Within rigid-ion Morse (force field), MnTiO$_3$ (R3c, No. 161) (under biaxial strain of -1.5% in the (0001) plane) is found to have an energy relative to the unstrained structure of 5.687 meV per atom and an average in-plane stress (tensile positive) of -5.708 GPa.
NiAl$_5$ (C2/m, No. 12) (biaxially strained by +4.5% in the (001) plane, cell otherwise fixed) was studied in r²SCAN (remark: doubtful), where its energy relative to the unstrained structure equals 42.10 meV per atom.
MoNbTi2O8 (C2/m) (-1% biaxial strain in the (010) plane) was studied in SevenNet-0 (machine-learned potential), where its energy relative to the unstrained structure equals 2.075 meV per atom and its average in-plane stress (tensile positive) equals -2.891 GPa.
Within Stillinger-Weber (force field), Hg$_2$STe (P3m1, No. 156) (under biaxial strain of +1% in the (0001) plane) is found to have an energy relative to the unstrained structure of 1.341 meV per atom and an average in-plane stress (tensile positive) of 0.746 GPa.
Within r2SCAN+D3(BJ), β-GaSe (P63/mmc) (+2.4% biaxial strain in the (0001) plane, other dimensions held) is found to have an energy relative to the unstrained structure of 10.16 meV per atom and an average in-plane stress (tensile positive) of 2.839 GPa.
An isolated sheet of InGaS$_2$ (isotropic in-plane strain of +0.5%) was studied in RPBE, where its energy relative to the unstrained structure equals 0.346 meV per atom and its average in-plane stress σ$_{2D}$ (+ tensile, − compressive) equals 0.341 N/m.
Within SevenNet-l3i5 (machine-learned potential), YSc$_4$Al$_2$N$_7$ (I4mm, No. 107) (under biaxial strain of -2.4% in the (100) plane) is found to have an energy relative to the unstrained structure of 15.77 meV per atom and an average in-plane stress (tensile positive) of -9.847 GPa.
NiAuSn$_8$ (C222, No. 21) (biaxially strained by +2% in the (001) plane, cell otherwise fixed) was studied in SevenNet-l3i5 (machine-learned potential), where its energy relative to the unstrained structure equals 5.506 meV per atom and its average in-plane stress (tensile positive) equals 1.640 GPa.
Within GFN1-xTB (tight binding), Ag7Cd (Cmmm) (+1% biaxial strain in the (010) plane) is found to have an energy relative to the unstrained structure of 0.929 meV per atom and an average in-plane stress (tensile positive) of 0.736 GPa.
Within PBEsol, Ge$_3$Si (P6$_3$mc, No. 186) (applied [0001]–[1$\bar{1}$00] shear of +3%) is found to have an energy relative to the unstrained structure of 2.657 meV per atom and a shear stress of 1.294 GPa.
Within PET-OMat-S (machine-learned potential), KLaTi$_2$O$_6$ (I$\bar{4}$2m, No. 121) (-1% axial strain in the [001] direction) is found to have an energy relative to the unstrained structure of 0.928 meV per atom and a σ (uniaxial, tension positive) of -2.440 GPa.
Hg$_7$ZnSe$_3$Te$_5$ (R3m, No. 160) (under biaxial strain of +2.25% in the (0001) plane) was studied in r²SCAN, where its energy relative to the unstrained structure equals 7.455 meV per atom and its average in-plane stress (tensile positive) equals 1.618 GPa.
ScNbH$_2$ (Pmmm, No. 47) (+0.8% axial strain in the [100] direction) was studied in MACE-MPA-0 (machine-learned potential), where its energy relative to the unstrained structure equals 0.271 meV per atom and its σ (uniaxial, tension positive) equals 0.934 GPa.
Within PET-OMat-S+D3(BJ) (machine-learned potential), Zr$_3$GeO$_8$ (I$\bar{4}$2m, No. 121) (under biaxial strain of +2.4% in the (001) plane) is found to have an energy relative to the unstrained structure of 17.89 meV per atom and an average in-plane stress (tensile positive) of 10.51 GPa.
Al$_3$NP$_2$ (P3m1, No. 156) (under biaxial strain of -1.5% in the (0001) plane) was studied in SevenNet-l3i5+D3(BJ) (machine-learned potential), where its energy relative to the unstrained structure equals 3.667 meV per atom and its average in-plane stress (tensile positive) equals -2.423 GPa.
Within SevenNet-l3i5 (machine-learned potential), an isolated sheet of GeBiInTe$_4$ (isotropic in-plane strain of +0.5%) is found to have an energy relative to the unstrained structure of 0.294 meV per atom and an average in-plane stress σ$_{2D}$ (+ tensile, − compressive) of 0.402 N/m.
Within MACE-MPA-0+D3(BJ) (machine-learned potential), NaCrO$_2$ (C2/m, No. 12) (applied [010]–[001] shear of +3.38%) is found to have an energy relative to the unstrained structure of 2.345 meV per atom and a shear stress of 2.084 GPa.
Within PBEsol, In$_2$GaP$_3$ (Imm2, No. 44) (-0.8% axial strain in the [001] direction) is found to have an energy relative to the unstrained structure of 0.333 meV per atom and a σ (uniaxial, tension positive) of -0.537 GPa.
Within PBEsol, tetragonal PbTiO$_3$ (P4mm, No. 99) (under biaxial strain of +3.6% in the (100) plane) is found to have an energy relative to the unstrained structure of 12.91 meV per atom and an average in-plane stress (tensile positive) of 4.450 GPa.
Within PET-OMAD-S (machine-learned potential), an isolated sheet of Pt$_2$SSe$_3$ (isotropic in-plane strain of +1%) is found to have an energy relative to the unstrained structure of 1.852 meV per atom and an average in-plane stress σ$_{2D}$ (+ tensile, − compressive) of 0.753 N/m.
Fe$_5$Co$_4$Pd (P4/mmm, No. 123) (under biaxial strain of +0.5% in the (001) plane) was studied in PET-OMat-S (machine-learned potential), where its energy relative to the unstrained structure equals 0.245 meV per atom and its average in-plane stress (tensile positive) equals 0.652 GPa.
CdZnS$_2$ (P$\bar{4}$m2, No. 115) (under biaxial strain of -0.5% in the (110) plane) was studied in Stillinger-Weber (force field), where its energy relative to the unstrained structure equals 0.385 meV per atom and its average in-plane stress (tensile positive) equals -0.564 GPa.
Li2HfMoO6 (R3) (-0.8% biaxial strain in the (0001) plane) was studied in PBEsol, where its energy relative to the unstrained structure equals 1.509 meV per atom and its average in-plane stress (tensile positive) equals -2.495 GPa.
Within PBE+D3(BJ), HfZrSe$_4$ (P$\bar{3}$m1, No. 164) (applied [1$\bar{1}$00]–[11$\bar{2}$0] shear of +2.4%) is found to have an energy relative to the unstrained structure of 2.057 meV per atom and a shear stress of 1.131 GPa.
Within PBE, In2AsP (P-4m2) (-1% uniaxial strain along [001]) is found to have an energy relative to the unstrained structure of 0.378 meV per atom and a σ (uniaxial, tension positive) of -0.433 GPa.
TaNbC2 (P4/mmm) (-1% biaxial strain in the (110) plane) was studied in PET-OMat-S (machine-learned potential), where its energy relative to the unstrained structure equals 5.147 meV per atom and its average in-plane stress (tensile positive) equals -7.431 GPa.
LaZnPO (P4/nmm, No. 129) (under biaxial strain of +1% in the (100) plane) was studied in PET-OMAD-S (machine-learned potential), where its energy relative to the unstrained structure equals 1.152 meV per atom and its average in-plane stress (tensile positive) equals 1.073 GPa.
CaCl2-type CaBr2 (Pnnm) (-0.5% uniaxial strain along [010]) was studied in PBEsol, where its energy relative to the unstrained structure equals 0.045 meV per atom and its σ (uniaxial, tension positive) equals -0.076 GPa.
WMoGe2Si2 (Cm) (+2.4% biaxial strain in the (010) plane) was studied in PET-OMAD-S (machine-learned potential), where its energy relative to the unstrained structure equals 20.02 meV per atom and its average in-plane stress (tensile positive) equals 9.042 GPa.
Within PET-OMat-S+D3(BJ) (machine-learned potential), W$_4$SeS$_7$ (Cm, No. 8) (under biaxial strain of -3% in the (100) plane) is found to have an energy relative to the unstrained structure of 28.63 meV per atom and an average in-plane stress (tensile positive) of -8.973 GPa.
Within SevenNet-l3i5 (machine-learned potential), β-Ag$_2$Te (P2$_1$/c, No. 14) (under biaxial strain of +0.75% in the (001) plane) is found to have an energy relative to the unstrained structure of 0.496 meV per atom and an average in-plane stress (tensile positive) of 0.447 GPa.
α-GeSe (Pnma, No. 62) (under biaxial strain of -0.8% in the (100) plane) was studied in rev-vdW-DF2, where its energy relative to the unstrained structure equals 1.040 meV per atom and its average in-plane stress (tensile positive) equals -0.831 GPa.